orthorhombic Sn<sub>3</sub>AlZn<sub>4</sub>Sr<sub>2</sub> (#21), Ga substituting for Zn (site 2 of 3), sublattice concentration 1/12 by r2SCAN -> substitution energy 0.17 eV
trigonal Ti<sub>2</sub>As (#157), Sc substituting for Ti (12-fold site), sublattice concentration 1/18 by r2SCAN -> substitution energy -0.03 eV
orthorhombic Al<sub>3</sub>Pt<sub>2</sub>Ir (#69), Zn substituting for Al (next to 4 Al, 2 Ir and 6 Pt), sublattice concentration 1/12 by MACE-MPA-0 (machine-learned potential) -> substitution energy 0.67 eV
rhombohedral Ga<sub>7</sub>Te<sub>10</sub> (#155), Ni substituting for Ga (site 1 of 3), sublattice concentration 1/14 by r2SCAN+rVV10 -> substitution energy 1.89 eV
orthorhombic barium orthosilicate (#62), Rb substituting for Ba (7-fold site), sublattice concentration 1/8 by HSE06 (remark: doubtful: it includes the strain energy of another functional's geometry) -> substitution energy 5.49 eV
Sc2SbS (R-3m), Te substituting for S, 1 in 7 by PBEsol -> substitution energy 1.66 eV
U2PdS4 (Fdd2, #43), palladium-site platinum (Pt_Pd), 1-in-4 replacement by SevenNet-l3i5 (machine-learned potential) -> substitution energy 0.16 eV
trigonal WNb<sub>5</sub>C<sub>2</sub>N<sub>4</sub> (#156), B substituting for N (site 4 of 4), sublattice concentration 1/16 by r2SCAN -> substitution energy 3.60 eV
rhombohedral Sc<sub>7</sub>Cl<sub>12</sub> (#148), Zr substituting for Sc (6-fold site), sublattice concentration 1/14 by HSE06 -> substitution energy 1.18 eV
tetragonal Pt<sub>9</sub>Sc<sub>2</sub>Y (#123), W substituting for Sc, sublattice concentration 1/4 by BEEF-vdW (remark: doubtful: it includes the strain energy of another functional's geometry) -> substitution energy 2.87 eV
Pt2Co2SiGe (P4mm), Ga substituting for Si, 1 in 4 by r2SCAN -> substitution energy 0.54 eV
TiSi2 (P3212), Mn substituting for Ti, 1 in 9 by r2SCAN+rVV10 -> substitution energy 1.22 eV
hexagonal Sn<sub>3</sub>Pd<sub>3</sub>Mg<sub>2</sub> (#193), Li substituting for Mg, sublattice concentration 1/8 by HSE06 -> substitution energy -0.24 eV
rhombohedral Ti<sub>3</sub>Ta<sub>2</sub>C<sub>5</sub> (#166), N substituting for C (next to 6 Ti), sublattice concentration 1/20 by MACE-MPA-0 (machine-learned potential) -> substitution energy -1.76 eV
laitakarite (Bi<sub>4</sub>Se<sub>3</sub>), In substituting for Bi (6-fold site), sublattice concentration 1/16 by HSE06+D3(BJ) (remark: doubtful: it includes the strain energy of another functional's geometry) -> substitution energy -0.32 eV
orthorhombic Al<sub>3</sub>NbTi<sub>2</sub> (#65), In substituting for Al (next to 4 Al, 2 Nb and 6 Ti), sublattice concentration 1/18 by LDA (remark: doubtful: it includes the strain energy of another functional's geometry) -> substitution energy 0.48 eV
orthorhombic Ni<sub>5</sub>Ir<sub>5</sub>La<sub>2</sub> (#47), Co substituting for Ir (next to 4 Ir and 4 Ni), sublattice concentration 1/10 by HSE06 -> substitution energy 1.59 eV
Be2CuGaS4 (I-42m, #121), gallium-site tin (Sn_Ga), 1-in-4 replacement by HSE06 (remark: doubtful: it includes the strain energy of another functional's geometry) -> substitution energy 2.78 eV
LaIr2GeP (Cmme), Si substituting for Ge, 1 in 6 by optB86b-vdW (remark: doubtful: it includes the strain energy of another functional's geometry) -> substitution energy -0.46 eV
Cu2ZnSnS4 (I-42m), Ca substituting for Sn, 1 in 4 by HSE06 -> substitution energy -0.42 eV
tetragonal AlZrHf<sub>2</sub> (#123), Pb substituting for Al, sublattice concentration 1/8 by vdW-DF-cx (remark: doubtful: it includes the strain energy of another functional's geometry) -> substitution energy 0.79 eV
tetragonal SrTiO3 (I4/mcm), Br substituting for O (6-fold site), 1 in 24 by HSE06 (remark: doubtful: it includes the strain energy of another functional's geometry) -> substitution energy 5.81 eV
YInZnS3 (Cmcm), Cd substituting for Zn, 1 in 6 by vdW-DF3-opt2 (remark: doubtful: it includes the strain energy of another functional's geometry) -> substitution energy 0.58 eV
tetragonal Mn<sub>2</sub>CuS<sub>4</sub> (#141), Ge substituting for Mn, sublattice concentration 1/8 by MACE-MPA-0 (machine-learned potential) -> substitution energy 1.06 eV
MnP-type platinum silicide, Re substituting for Pt, sublattice concentration 1/16 by r2SCAN+SOC (remark: doubtful: it includes the strain energy of another functional's geometry) -> substitution energy 0.62 eV
tetragonal GaNaGeO<sub>4</sub> (#82), Al substituting for Ga, sublattice concentration 1/5 by PET-OMat-S (machine-learned potential) -> substitution energy -2.99 eV
trigonal Al<sub>2</sub>InP<sub>3</sub> (#156), Zn substituting for Al (site 4 of 4), sublattice concentration 1/16 by WC (remark: doubtful: it includes the strain energy of another functional's geometry) -> substitution energy 1.27 eV
monoclinic Pb<sub>2</sub>SeTe (#10), S substituting for Se (site 2 of 2), sublattice concentration 1/6 by PET-MAD-S 1.6 (machine-learned potential) -> substitution energy 0.09 eV
hexagonal silver aluminate (#194), Au substituting for Ag, sublattice concentration 1/8 by rev-vdW-DF2 (remark: doubtful: it includes the strain energy of another functional's geometry) -> substitution energy 0.17 eV
La12In3Ga (P4/mmm), Hf substituting for La (site 3 of 5), 1 in 24 by PET-OMat-S (machine-learned potential) -> substitution energy 0.80 eV
hexagonal ZrSc<sub>2</sub>S<sub>3</sub> (#194), Mo substituting for Zr, sublattice concentration 1/6 by r2SCAN+SOC (remark: doubtful: it includes the strain energy of another functional's geometry) -> substitution energy 3.01 eV
monoclinic Pt<sub>4</sub>SrAs<sub>6</sub> (#15), S substituting for As (site 1 of 3), sublattice concentration 1/24 by PBEsol -> substitution energy 0.38 eV